Calculated properties

Task: estimate the r2SCAN+U result for NaMgTiCl6 (C2/c).
Answer: 3d orbital population per Ti atom (occupied states) 2.4, Ti 3d-band center vs. VBM (occupied states) -2.56 eV, 3p orbital population per Cl atom (occupied states) 5.6 and Cl 3p-band center vs. VBM (occupied states) -3.09 eV

Q: What does r2SCAN give for Sr3Au2Sn2 (C2/m)?
A: The dNN(Au–Sn) is 2.82 Å and the dNN(Sr–Au) is 3.22 Å.